{"formula": "Ga3BP4", "sg": "P-4m2", "xc": "DFT-HSE06", "computed largest gap near EF [eV]": 1.433, "computed gap between the highest occupied and lowest unoccupied levels [eV]": 1.433}
{"formula": "Pb₃S₂Se(010) slab", "sg": "Immm", "case": "12.0 Å film", "xc": "r²SCAN+SOC", "electron affinity (EA) [eV]": 3.52}